Relaxed structures from a DFT study of SiH3Cl adsorbed on Si-terminated C54-TiSi2(111) precovered with 4.4 CH3CH(CH3)O per nm²

They can include metastable forms and reference structures, such as a clean host or a free molecule. Learned potentials proposed many of the starting structures, and made any amorphous part.

A slab (C18ClH45O6Si49Ti24), relaxed in rev-vdW-DF2 with the first 30 atoms held:
143
Lattice="11.8869 0 0 -3.2621 11.4608 0 0 0 27.5" pbc="T T F"
Si 0.07 2.651 6
Si 6.014 2.651 6
Si 2.945 6.471 6
Si 8.889 6.471 6
Si -0.123 10.292 6
Si 5.82 10.292 6
Si 3.042 1.896 6.934
Si 8.986 1.896 6.934
Si -0.026 5.716 6.934
Si 5.917 5.716 6.934
Si 2.849 9.536 6.934
Si 8.792 9.536 6.934
Ti 5.072 0.384 7.256
Ti 11.016 0.384 7.256
Ti 2.004 4.204 7.256
Ti 7.947 4.204 7.256
Ti -1.065 8.024 7.256
Ti 4.879 8.024 7.256
Ti -0.968 3.448 8.19
Ti 4.975 3.448 8.19
Ti 1.907 7.269 8.19
Ti 7.85 7.269 8.19
Ti -1.162 11.089 8.19
Ti 4.782 11.089 8.19
Si 1.062 1.936 8.512
Si 7.005 1.936 8.512
Si 3.937 5.757 8.512
Si 9.88 5.757 8.512
Si 0.868 9.577 8.512
Si 6.812 9.577 8.512
Si 3.985 1.191 9.438
Si 9.929 1.191 9.439
Si 0.912 5.02 9.448
Si 6.856 5.019 9.448
Si -2.126 8.854 9.442
Si 3.819 8.853 9.442
Si 2.919 3.447 9.718
Si 8.863 3.447 9.718
Si -0.147 7.276 9.693
Si 5.797 7.277 9.694
Si 2.72 11.088 9.734
Si 8.664 11.088 9.736
Si 2.804 6.477 10.527
Si 8.747 6.476 10.527
Si -0.054 2.725 10.557
Si 5.889 2.725 10.556
Si -0.198 10.345 10.7
Si 5.746 10.346 10.7
Ti 1.967 1.196 11.062
Ti 7.911 1.196 11.062
Ti -1.112 5 11.081
Ti 4.831 5 11.082
Ti 1.812 8.778 11.078
Ti 7.756 8.778 11.081
Ti 1.917 4.22 11.939
Ti 7.86 4.22 11.939
Ti -1.149 8.059 11.864
Ti 4.795 8.06 11.865
Ti 4.946 0.33 11.987
Ti 10.889 0.33 11.99
Si 3.966 2.721 12.175
Si 9.909 2.722 12.174
Si 0.786 6.506 12.181
Si 6.728 6.505 12.183
Si -2.184 10.331 12.177
Si 3.76 10.331 12.174
Si 0.385 2.293 12.876
Si 6.329 2.292 12.875
Si 3.13 6.468 12.877
Si 9.073 6.468 12.875
Si 0.029 9.447 13.565
Si 5.969 9.453 13.569
O 0.784 10.978 13.795
O 6.713 10.989 13.799
O 1.182 3.456 13.887
O 7.123 3.453 13.89
H 4.38 1.308 14.672
H 10.31 1.318 14.679
H 0.452 5.205 14.692
H 6.38 5.197 14.695
H 1.96 0.843 14.843
H 7.896 0.849 14.894
C 4.048 0.326 15.038
C 9.989 0.332 15.046
H -0.628 7.029 15.015
H 5.306 7.036 15.02
C 0.805 4.227 15.069
C 6.742 4.222 15.071
H 4.745 3.398 15.208
H 10.686 3.424 15.196
O 0.066 8.978 15.169
O 6.01 8.983 15.171
H 2.839 4.925 15.314
H 8.773 4.934 15.31
H 3.337 8.534 15.29
H 9.28 8.515 15.266
H 2.772 11.096 15.507
H 8.721 11.107 15.484
C 2.657 0.479 15.613
C 8.606 0.475 15.646
C -0.31 3.538 15.83
C 5.636 3.526 15.839
C -0.595 7.848 15.76
C 5.349 7.854 15.766
C 2.064 4.404 15.897
C 8.003 4.409 15.896
H -0.978 10.992 16.022
C 1.811 11.246 16.016
C 7.768 11.255 16.008
C -2.02 8.21 16.146
H 4.982 10.984 16.054
H 0.018 2.55 16.187
H 5.974 2.542 16.198
H 2.453 3.423 16.206
H 8.4 3.431 16.203
C 3.928 8.221 16.164
H 2.688 1.222 16.425
H 1.486 10.292 16.447
H 7.45 10.301 16.444
H 8.654 1.206 16.469
H 3.435 7.346 16.614
H 9.374 7.335 16.598
H -0.59 4.142 16.708
H 5.351 4.133 16.713
H 1.257 7.19 16.666
H 7.205 7.189 16.655
H 5.221 0.513 16.83
H 11.189 0.524 16.818
H 1.849 4.991 16.802
H 7.786 4.996 16.8
H -2.029 9.028 16.884
H 3.929 9.035 16.908
C 0.229 7.424 16.966
C 6.18 7.426 16.964
H -0.214 6.537 17.445
H 5.737 6.539 17.445
H 0.262 8.237 17.709
H 6.22 8.237 17.709
H -2.545 10.554 18.818
H -0.148 11.043 18.838
Cl 1.385 1.91 19.059
Si -1.468 11.373 19.435
H -1.441 11.181 20.908

A slab (C18ClH45O6Si49Ti24), relaxed in rev-vdW-DF2 with the first 30 atoms held:
143
Lattice="11.8869 0 0 -3.2621 11.4608 0 0 0 27.5" pbc="T T F"
Si 0.07 2.651 6
Si 6.014 2.651 6
Si 2.945 6.471 6
Si 8.889 6.471 6
Si -0.123 10.292 6
Si 5.82 10.292 6
Si 3.042 1.896 6.934
Si 8.986 1.896 6.934
Si -0.026 5.716 6.934
Si 5.917 5.716 6.934
Si 2.849 9.536 6.934
Si 8.792 9.536 6.934
Ti 5.072 0.384 7.256
Ti 11.016 0.384 7.256
Ti 2.004 4.204 7.256
Ti 7.947 4.204 7.256
Ti -1.065 8.024 7.256
Ti 4.879 8.024 7.256
Ti -0.968 3.448 8.19
Ti 4.975 3.448 8.19
Ti 1.907 7.269 8.19
Ti 7.85 7.269 8.19
Ti -1.162 11.089 8.19
Ti 4.782 11.089 8.19
Si 1.062 1.936 8.512
Si 7.005 1.936 8.512
Si 3.937 5.757 8.512
Si 9.88 5.757 8.512
Si 0.868 9.577 8.512
Si 6.812 9.577 8.512
Si 3.992 1.203 9.443
Si 9.919 1.18 9.446
Si 0.917 5.026 9.443
Si 6.856 5.016 9.451
Si -2.118 8.855 9.451
Si 3.824 8.851 9.452
Si 8.873 3.441 9.706
Si 2.918 3.453 9.711
Si -0.145 7.274 9.707
Si 5.8 7.271 9.708
Si 2.736 11.084 9.746
Si 8.662 11.083 9.738
Si 5.882 2.698 10.547
Si 2.822 6.471 10.542
Si 8.756 6.497 10.529
Si -0.062 2.72 10.552
Si -0.183 10.36 10.678
Si 5.734 10.356 10.689
Ti 1.951 1.195 11.048
Ti 7.904 1.214 11.11
Ti -1.097 5.001 11.078
Ti 4.861 4.977 11.12
Ti 1.822 8.784 11.1
Ti 7.762 8.795 11.092
Ti 1.906 4.216 11.936
Ti 7.838 4.22 11.868
Ti -1.154 8.06 11.885
Ti 4.787 8.066 11.88
Ti 10.886 0.326 12.004
Ti 4.97 0.377 11.981
Si 3.952 2.699 12.153
Si 9.873 2.743 12.202
Si 0.787 6.502 12.18
Si 6.723 6.502 12.192
Si -2.154 10.331 12.172
Si 3.786 10.354 12.202
Si 0.33 2.329 12.881
Si 9.064 6.414 12.885
Si 3.126 6.46 12.9
Si 6.234 2.544 13.069
Si 0.317 9.488 13.432
Si 6.248 9.419 13.452
O 0.812 11.117 13.762
O 6.723 11.053 13.779
O 1.245 3.427 13.856
H 1.677 0.568 14.57
H 7.561 0.312 14.723
H 9.768 1.4 14.688
H 3.973 1.471 14.684
O 6.254 2.563 14.761
H 8.618 3.864 14.769
H 0.864 5.185 14.835
H 5.989 6.862 14.805
H -0.097 6.983 14.856
C 9.698 0.35 15.019
C 3.789 0.431 14.998
O 6.585 8.845 14.986
O 0.604 8.932 14.981
C 1.08 4.143 15.121
H 3.218 4.47 15.206
H 6.251 4.598 15.154
H -1.011 3.631 15.332
C 2.34 0.271 15.395
C 8.294 0.073 15.505
C 6.626 3.661 15.614
C 6.12 7.631 15.594
C 0.087 7.762 15.624
H 4.032 8.232 15.553
H -1.982 8.434 15.578
H 11.762 0.231 15.65
H -1.155 10.697 15.681
H 5.788 0.152 15.764
C 8.139 3.747 15.755
C 2.414 4.062 15.84
H 4.912 10.49 15.816
C -0.079 3.576 15.913
H 8.113 6.926 16.035
C 4.754 0.074 16.112
C 10.76 0.067 16.064
H 2.654 3.016 16.078
H 2.065 7.017 16.088
H 0.11 2.531 16.195
H 8.532 2.834 16.227
H 2.132 0.921 16.26
C 4.776 7.858 16.272
C -1.236 8.079 16.305
H 8.077 0.715 16.372
H 8.428 4.608 16.377
H 7.429 10.492 16.418
H 1.308 10.523 16.491
C 7.191 7.182 16.572
C 1.139 7.288 16.612
H 4.404 6.907 16.687
H 4.861 3.37 16.85
H -0.217 4.156 16.839
H 2.383 4.631 16.781
H -1.633 7.172 16.788
H 4.619 0.8 16.93
H 10.619 0.751 16.917
C 5.95 3.449 16.963
H 6.853 6.304 17.14
H 4.871 8.58 17.1
H -1.095 8.848 17.082
H 0.778 6.415 17.176
H 7.413 7.992 17.285
H 1.37 8.091 17.329
H 6.319 2.522 17.428
H 6.17 4.284 17.645
H -2.603 10.658 18.449
H -0.197 10.691 18.89
Cl 1.762 1.823 19.023
Si -1.523 11.227 19.295
H -1.783 10.96 20.734

A slab (C18ClH45O6Si49Ti24), relaxed in rev-vdW-DF2 with the first 30 atoms held:
143
Lattice="11.8869 0 0 -3.2621 11.4608 0 0 0 27.5" pbc="T T F"
Si 0.07 2.651 6
Si 6.014 2.651 6
Si 2.945 6.471 6
Si 8.889 6.471 6
Si -0.123 10.292 6
Si 5.82 10.292 6
Si 3.042 1.896 6.934
Si 8.986 1.896 6.934
Si -0.026 5.716 6.934
Si 5.917 5.716 6.934
Si 2.849 9.536 6.934
Si 8.792 9.536 6.934
Ti 5.072 0.384 7.256
Ti 11.016 0.384 7.256
Ti 2.004 4.204 7.256
Ti 7.947 4.204 7.256
Ti -1.065 8.024 7.256
Ti 4.879 8.024 7.256
Ti -0.968 3.448 8.19
Ti 4.975 3.448 8.19
Ti 1.907 7.269 8.19
Ti 7.85 7.269 8.19
Ti -1.162 11.089 8.19
Ti 4.782 11.089 8.19
Si 1.062 1.936 8.512
Si 7.005 1.936 8.512
Si 3.937 5.757 8.512
Si 9.88 5.757 8.512
Si 0.868 9.577 8.512
Si 6.812 9.577 8.512
Si 3.98 1.184 9.447
Si 9.94 1.198 9.447
Si 0.892 5.021 9.443
Si 6.853 5.011 9.439
Si -2.123 8.862 9.437
Si 3.831 8.864 9.433
Si 2.917 3.442 9.726
Si 8.866 3.438 9.731
Si -0.15 7.28 9.681
Si 5.798 7.268 9.678
Si 2.714 11.095 9.742
Si 8.675 11.101 9.748
Si 2.804 6.45 10.473
Si 8.731 6.469 10.499
Si -0.044 2.71 10.616
Si 5.909 2.728 10.583
Si -0.19 10.345 10.719
Si 5.771 10.353 10.706
Ti 1.816 8.756 11.038
Ti 1.978 1.208 11.113
Ti 7.907 1.189 11.066
Ti -1.141 4.985 11.06
Ti 4.858 5.009 11.071
Ti 7.759 8.762 11.051
Ti -1.175 8.069 11.844
Ti 4.814 8.072 11.827
Ti 4.943 0.293 12.026
Ti 10.906 0.341 11.997
Ti 1.935 4.207 11.981
Ti 7.868 4.204 11.966
Si 0.707 6.508 12.149
Si 3.776 10.322 12.132
Si 3.958 2.699 12.228
Si 9.948 2.677 12.208
Si 6.717 6.501 12.208
Si -2.161 10.355 12.169
Si 9.064 6.469 12.827
Si 3.009 6.627 12.784
Si 6.349 2.269 12.929
Si 0.539 2.256 13.196
H 0.604 3.877 13.243
Si 0.134 9.222 13.584
Si 5.997 9.292 13.595
O 0.898 10.745 13.817
O 6.804 10.795 13.785
O 7.19 3.401 13.928
Si 3.203 4.544 14.34
H 4.549 5.209 14.331
H 10.742 0.941 14.809
H -1.046 4.239 14.788
H 4.652 0.959 14.857
O 0.666 2.064 14.863
H -0.206 6.604 14.984
H -2.772 10.554 15.022
H 7.632 5.964 15.092
O 0.38 8.594 15.101
H 3.19 10.672 15.127
C 1.146 11.386 15.143
C 7.137 11.406 15.104
H 5.87 4.315 15.237
O 6.107 8.797 15.165
C 6.894 3.923 15.276
H 8.884 4.729 15.318
H 2.387 5.423 15.257
H 5.741 6.765 15.296
H -2.26 8.011 15.297
H 8.356 0.556 15.392
H 3.539 7.955 15.364
H 2.337 0.461 15.475
C 7.871 5.026 15.606
C -0.956 3.68 15.733
C -0.206 7.43 15.722
C 8.296 10.673 15.747
H 10.144 2.91 15.751
H 1.17 3.857 15.776
C 2.337 10.741 15.819
C 0.418 3.059 15.885
Cl 3.692 3.108 15.906
C 5.623 7.672 15.915
C 9.175 0.117 15.978
H 6.412 1.919 15.953
C -0.104 11.413 15.996
H 7.994 9.689 16.115
C -1.633 7.728 16.155
H 2.085 9.737 16.173
C 6.976 2.799 16.288
C 4.157 7.837 16.265
H -0.407 10.406 16.3
H 5.573 10.64 16.428
H 8.018 2.513 16.472
H -1.141 4.377 16.565
H 1.684 6.825 16.598
H 9.816 6.834 16.625
H -3.202 11.268 16.583
H 7.858 5.209 16.69
H 2.641 11.355 16.682
H 9.427 0.819 16.789
H 3.815 6.941 16.804
H 3.382 0.533 16.904
C 0.662 7.061 16.914
H -1.648 8.546 16.892
H 4.013 8.713 16.916
H 7.537 7.523 16.951
H 6.529 3.138 17.235
C 6.466 7.582 17.181
H 1.536 1.888 17.332
C 0.585 2.427 17.259
H 0.249 6.178 17.425
H -0.243 1.736 17.482
H 0.692 7.895 17.634
H 6.181 6.693 17.764
H 6.295 8.472 17.807
H 0.581 3.218 18.025

A slab (C18ClH45O6Si49Ti24), relaxed in rev-vdW-DF2 with the first 30 atoms held:
143
Lattice="11.8869 0 0 -3.2621 11.4608 0 0 0 27.5" pbc="T T F"
Si 0.07 2.651 6
Si 6.014 2.651 6
Si 2.945 6.471 6
Si 8.889 6.471 6
Si -0.123 10.292 6
Si 5.82 10.292 6
Si 3.042 1.896 6.934
Si 8.986 1.896 6.934
Si -0.026 5.716 6.934
Si 5.917 5.716 6.934
Si 2.849 9.536 6.934
Si 8.792 9.536 6.934
Ti 5.072 0.384 7.256
Ti 11.016 0.384 7.256
Ti 2.004 4.204 7.256
Ti 7.947 4.204 7.256
Ti -1.065 8.024 7.256
Ti 4.879 8.024 7.256
Ti -0.968 3.448 8.19
Ti 4.975 3.448 8.19
Ti 1.907 7.269 8.19
Ti 7.85 7.269 8.19
Ti -1.162 11.089 8.19
Ti 4.782 11.089 8.19
Si 1.062 1.936 8.512
Si 7.005 1.936 8.512
Si 3.937 5.757 8.512
Si 9.88 5.757 8.512
Si 0.868 9.577 8.512
Si 6.812 9.577 8.512
Si 3.995 1.201 9.447
Si 9.922 1.181 9.447
Si 0.915 5.025 9.443
Si -2.118 8.856 9.448
Si 3.825 8.852 9.449
Si 6.854 5.016 9.452
Si 8.874 3.44 9.706
Si 2.919 3.451 9.713
Si -0.145 7.275 9.702
Si 5.801 7.272 9.706
Si 2.736 11.084 9.746
Si 8.662 11.084 9.736
Si 5.879 2.7 10.547
Si 2.82 6.468 10.537
Si 8.753 6.495 10.524
Si -0.062 2.721 10.556
Si -0.182 10.358 10.688
Si 5.733 10.359 10.695
Ti 1.954 1.195 11.053
Ti 7.904 1.217 11.112
Ti -1.1 5.003 11.077
Ti 4.859 4.978 11.124
Ti 1.822 8.776 11.088
Ti 7.759 8.792 11.084
Ti 1.907 4.216 11.938
Ti 7.843 4.224 11.867
Ti -1.152 8.063 11.874
Ti 4.787 8.069 11.874
Ti 10.891 0.329 11.996
Ti 4.973 0.374 11.976
Si 3.959 2.696 12.169
Si 9.88 2.743 12.204
Si 0.781 6.503 12.185
Si 6.719 6.504 12.2
Si -2.16 10.334 12.178
Si 3.785 10.36 12.21
Si 0.348 2.317 12.883
Si 9.057 6.433 12.879
Si 3.116 6.476 12.893
Si 6.257 2.527 13.056
Si 6.17 9.42 13.483
Si 0.202 9.459 13.481
O 0.829 11.042 13.763
O 6.75 11.021 13.778
O 1.24 3.437 13.859
H 10.045 1.361 14.721
O 6.323 2.543 14.749
H 1.969 0.878 14.849
H 4.366 1.336 14.755
H 8.6 4.006 14.756
H 0.768 5.18 14.835
H 5.767 6.889 14.848
H 7.749 0.496 14.886
H -0.363 6.995 14.927
C 4.046 0.327 15.049
C 9.893 0.318 15.047
O 0.414 8.918 15.042
O 6.421 8.854 15.033
C 1.048 4.152 15.119
H 3.167 4.602 15.194
H 6.194 4.572 15.155
H 10.878 3.519 15.363
H 3.823 8.326 15.508
H 2.705 10.927 15.529
H -3.174 11.438 15.484
C 8.502 0.186 15.621
C 2.63 0.382 15.575
C 6.629 3.657 15.607
C 5.892 7.661 15.635
H -2.201 8.522 15.603
C 8.136 3.833 15.741
C -0.161 7.776 15.689
C 2.391 4.145 15.828
H -1.018 10.839 15.79
C -0.066 3.518 15.928
H 2.69 3.111 16.05
H 5.038 10.623 15.956
C 1.79 11.238 16.047
C 7.744 11.375 15.994
H 0.19 2.484 16.201
H 8.587 2.935 16.186
H 7.852 6.928 16.166
H 1.798 7.003 16.188
C 4.532 7.943 16.259
C -1.476 8.16 16.349
H 8.374 4.693 16.386
H 7.603 10.347 16.351
H 8.407 0.861 16.485
H 2.613 0.956 16.515
H 1.394 10.379 16.599
H 4.117 7.012 16.678
C 6.908 7.191 16.66
C 0.861 7.271 16.695
H 5.32 0.577 16.751
H 4.891 3.24 16.843
H 2.333 4.704 16.773
H 11.017 0.597 16.858
H -0.225 4.086 16.858
H -1.911 7.284 16.853
C 5.974 3.39 16.956
H 4.621 8.677 17.076
H -1.316 8.945 17.105
H 6.532 6.311 17.201
H 0.477 6.388 17.229
H 6.409 2.488 17.413
H 7.106 7.99 17.392
H 1.082 8.053 17.438
H 6.141 4.23 17.647
H 6.084 10.387 18.809
H 3.855 11.392 18.753
Cl 9.297 1.812 19.16
Si 5.183 11.399 19.42
H 5.04 11.165 20.881

A slab (C18ClH45O6Si49Ti24), relaxed in rev-vdW-DF2 with the first 30 atoms held:
143
Lattice="11.8869 0 0 -3.2621 11.4608 0 0 0 27.5" pbc="T T F"
Si 0.07 2.651 6
Si 6.014 2.651 6
Si 2.945 6.471 6
Si 8.889 6.471 6
Si -0.123 10.292 6
Si 5.82 10.292 6
Si 3.042 1.896 6.934
Si 8.986 1.896 6.934
Si -0.026 5.716 6.934
Si 5.917 5.716 6.934
Si 2.849 9.536 6.934
Si 8.792 9.536 6.934
Ti 5.072 0.384 7.256
Ti 11.016 0.384 7.256
Ti 2.004 4.204 7.256
Ti 7.947 4.204 7.256
Ti -1.065 8.024 7.256
Ti 4.879 8.024 7.256
Ti -0.968 3.448 8.19
Ti 4.975 3.448 8.19
Ti 1.907 7.269 8.19
Ti 7.85 7.269 8.19
Ti -1.162 11.089 8.19
Ti 4.782 11.089 8.19
Si 1.062 1.936 8.512
Si 7.005 1.936 8.512
Si 3.937 5.757 8.512
Si 9.88 5.757 8.512
Si 0.868 9.577 8.512
Si 6.812 9.577 8.512
Si 3.972 1.191 9.438
Si 9.94 1.2 9.433
Si 0.887 5.017 9.424
Si -2.105 8.861 9.431
Si 3.818 8.872 9.447
Si 6.836 5.033 9.495
Si 2.918 3.45 9.716
Si 8.865 3.443 9.725
Si -0.141 7.269 9.704
Si 5.79 7.304 9.731
Si 2.698 11.099 9.711
Si 8.683 11.09 9.742
Si 2.788 6.457 10.454
Si 8.789 6.479 10.547
Si -0.043 2.699 10.589
Si 5.892 2.78 10.562
Si -0.2 10.328 10.701
Si 5.824 10.37 10.767
Ti 7.914 1.198 11.028
Ti 1.802 8.746 11.035
Ti 1.952 1.179 11.087
Ti -1.11 4.956 11.064
Ti 7.801 8.782 11.096
Ti 4.795 5.059 11.351
Ti -1.177 8.063 11.85
Ti 1.915 4.222 11.945
Ti 7.869 4.213 11.949
Ti 4.921 0.27 11.995
Ti 10.97 0.426 11.971
Ti 4.805 8.081 11.966
Si 3.741 10.354 11.976
Si 3.892 2.574 12.104
Si 6.828 6.534 12.097
Si 9.911 2.708 12.208
Si -2.139 10.362 12.186
Si 0.636 6.466 12.257
Si 6.325 2.224 12.839
Si 2.887 6.739 12.775
Si 9.158 6.388 12.916
Si 0.358 2.564 13.147
Si 6.86 9.4 13.234
H 5.051 4.958 13.334
Si 0.121 9.214 13.582
H 1.935 4.038 13.743
O 6.986 3.462 13.85
Si 3.593 4.558 13.831
O 0.929 10.725 13.796
O 6.939 10.992 13.853
O 5.568 8.683 14.105
H 5.539 6.681 14.629
H 4.906 0.877 14.793
O 0.412 2.415 14.833
H 8.786 3.048 14.752
H 3.362 5.732 14.77
H -2.552 11.355 14.925
H -0.288 6.669 14.995
H 10.469 1.121 15.076
C 7.753 3.258 15.081
H 10.569 4.467 15.097
O 0.39 8.628 15.114
H 3.216 10.388 15.072
C 1.279 11.347 15.103
C 10.466 0.032 15.213
H 7.798 7.488 15.189
C 5.637 7.647 15.155
H 7.213 1.182 15.259
H 8.125 5.367 15.289
H 2.573 0.705 15.434
Cl 4.029 3.26 15.496
H 1.141 4.23 15.525
H 3.53 7.929 15.498
C 8.578 11.036 15.65
H -2.126 8.166 15.726
H 8.615 9.942 15.742
H 5.131 11.124 15.735
C 0.445 3.43 15.847
C -0.101 7.445 15.764
C 2.402 10.593 15.785
C 7.219 2.091 15.874
C 7.68 4.545 15.863
C 6.964 7.673 15.884
C 3.312 0.088 15.961
C -0.949 4.005 16.028
H 6.625 4.774 16.075
C 4.455 7.838 16.081
H 6.202 2.291 16.231
H 1.869 6.635 16.197
H 2.053 9.642 16.197
C 6.119 11.109 16.201
H 10.252 3.195 16.318
H -0.399 10.592 16.257
H 7.138 8.622 16.398
C -1.409 7.78 16.462
H 0.21 0.013 16.626
H 6.974 6.885 16.649
H 6.274 10.12 16.64
H 2.798 11.208 16.607
H 7.868 1.916 16.744
C 0.972 6.971 16.734
H 4.362 6.962 16.741
H 4.568 8.738 16.701
H 8.22 4.45 16.818
H -0.965 4.76 16.826
H 3.608 0.629 16.873
H -1.846 6.887 16.934
H 9.392 0.372 17.03
H 1.916 2.33 17.007
C 0.951 2.826 17.15
H -1.25 8.545 17.24
H 0.604 6.133 17.342
H 1.253 7.788 17.417
H 0.224 2.097 17.543
H 1.079 3.619 17.903

A slab (C18ClH45O6Si49Ti24), relaxed in rev-vdW-DF2 with the first 30 atoms held:
143
Lattice="11.8869 0 0 -3.2621 11.4608 0 0 0 27.5" pbc="T T F"
Si 0.07 2.651 6
Si 6.014 2.651 6
Si 2.945 6.471 6
Si 8.889 6.471 6
Si -0.123 10.292 6
Si 5.82 10.292 6
Si 3.042 1.896 6.934
Si 8.986 1.896 6.934
Si -0.026 5.716 6.934
Si 5.917 5.716 6.934
Si 2.848 9.536 6.934
Si 8.792 9.536 6.934
Ti 5.072 0.384 7.256
Ti 11.016 0.384 7.256
Ti 2.004 4.204 7.256
Ti 7.947 4.204 7.256
Ti -1.065 8.024 7.256
Ti 4.878 8.024 7.256
Ti -0.968 3.448 8.19
Ti 4.975 3.448 8.19
Ti 1.907 7.269 8.19
Ti 7.85 7.269 8.19
Ti -1.162 11.089 8.19
Ti 4.782 11.089 8.19
Si 1.062 1.936 8.512
Si 7.005 1.936 8.512
Si 3.937 5.757 8.512
Si 9.88 5.757 8.512
Si 0.868 9.577 8.512
Si 6.812 9.577 8.512
Si 3.993 1.201 9.447
Si 9.922 1.181 9.449
Si 0.915 5.025 9.445
Si -2.119 8.858 9.447
Si 3.826 8.853 9.447
Si 6.853 5.016 9.453
Si 8.874 3.44 9.706
Si 2.92 3.453 9.716
Si -0.147 7.275 9.697
Si 5.8 7.273 9.706
Si 2.733 11.085 9.743
Si 8.659 11.086 9.737
Si 5.875 2.701 10.543
Si 2.822 6.469 10.535
Si 8.749 6.495 10.52
Si -0.065 2.721 10.556
Si -0.187 10.358 10.692
Si 5.731 10.36 10.705
Ti 1.954 1.198 11.059
Ti 7.901 1.219 11.114
Ti -1.101 5.004 11.076
Ti 4.861 4.98 11.128
Ti 1.82 8.774 11.08
Ti 7.756 8.79 11.081
Ti 1.907 4.218 11.941
Ti 7.844 4.229 11.863
Ti -1.149 8.066 11.866
Ti 4.792 8.075 11.874
Ti 10.884 0.331 11.997
Ti 4.969 0.372 11.971
Si 3.961 2.699 12.178
Si 9.88 2.745 12.212
Si 0.784 6.508 12.184
Si 6.718 6.509 12.218
Si -2.171 10.337 12.179
Si 3.775 10.365 12.215
Si 0.354 2.315 12.88
Si 9.058 6.44 12.869
Si 3.119 6.479 12.889
Si 6.269 2.515 13.041
Si 6.061 9.436 13.543
Si 0.117 9.46 13.518
O 0.821 11.01 13.762
O 6.741 10.998 13.8
O 1.215 3.45 13.869
H 4.487 1.296 14.722
O 6.384 2.537 14.732
H 10.36 1.287 14.755
H 8.521 4.175 14.844
H 0.677 5.216 14.769
H -0.431 6.987 14.929
C 4.163 0.298 15.046
H 2.081 0.868 14.986
H 5.582 6.926 14.952
C 10.103 0.271 15.09
C 0.95 4.198 15.097
H 6.061 4.557 15.094
O 0.237 8.945 15.099
O 6.224 8.896 15.111
H 7.998 0.784 15.19
H 10.772 3.565 15.254
H 3.059 4.659 15.265
H -3.016 11.034 15.287
H 2.882 10.974 15.348
H 3.586 8.371 15.384
H 9.478 8.414 15.38
C 6.539 3.685 15.587
C 2.8 0.421 15.689
C 5.639 7.73 15.714
C -0.353 7.782 15.698
C 8.776 0.326 15.815
C 8.017 3.978 15.804
C -0.2 3.579 15.865
C 2.252 4.224 15.876
C 1.977 11.171 15.939
C 7.982 11.171 15.917
H -0.841 10.909 16.03
H 5.194 10.791 16.146
H 0.047 2.553 16.177
H 2.537 3.202 16.159
C 4.235 8.041 16.21
C -1.75 8.101 16.203
H 8.507 3.117 16.283
H 8.152 4.859 16.449
H 1.571 7.109 16.424
H 1.65 10.239 16.412
H 7.713 10.207 16.363
H 7.553 7.053 16.455
H 2.882 1.086 16.562
H 5.501 0.447 16.713
H 11.496 0.42 16.722
H 8.899 0.956 16.711
H 4.767 3.136 16.718
H 3.794 7.136 16.655
H 9.702 7.204 16.671
H -0.405 4.168 16.772
H 2.142 4.82 16.794
C 0.573 7.337 16.818
C 6.559 7.304 16.845
C 5.823 3.383 16.897
H 4.259 8.828 16.982
H -1.718 8.901 16.96
H 0.173 6.442 17.319
H 6.303 2.529 17.4
H 6.149 6.426 17.365
H 5.867 4.248 17.576
H 0.672 8.138 17.569
H 6.665 8.121 17.576
H -2.28 10.496 18.797
H 0.069 11.166 18.944
Cl 1.417 1.894 19.055
Si -1.304 11.395 19.466
H -1.344 11.209 20.94
